Computed values

A neutral Sr-site vacancy (V<sub>Sr</sub>) in orthorhombic BaSrSi (Pnma) (Sr-rich) was studied in r²SCAN, where its formation energy equals 1.82 eV.